Ca5Mg4Y in P4/mmm, #123, neutral Ca on the Mg site (site 1 of 2), relative to the pure elements, supercell of 40 atoms; PBEsol; formation energy 0.40 eV
SrSbO3 in C2/m, #12; LDA; theoretical band gap 1.07 eV